- a-Al2O3 with OH coverage of 7.2 nm⁻², surface O atom (bonded to 2 Al; 4.9 Å below the adsorbate-free surface's top heavy atom) beside reacted Mo(NtBu)2(NMe2)2 (turned into C12H31MoN4 (with H from the slab, on O)), coverage 0.45 per nm²: r2SCAN ΔSCF on r2SCAN+rVV10 geometries (remark: its lab check passed, but had no case like this; one small patch, and a learned potential made the glass; the surface is metastable, as it has a lower form; other products may be lower) O 1s core-level binding energy (CLBE, from the surface's pre-adsorption vacuum level, aligned to one measured peak) 534.60 eV, ΔBE(O 1s) vs. the substrate peak -1.43 eV, O 1s CLS in the initial-state approximation, relative to the substrate peak -1.31 eV, final-state contribution to the O 1s core-level shift relative to the substrate peak -0.12 eV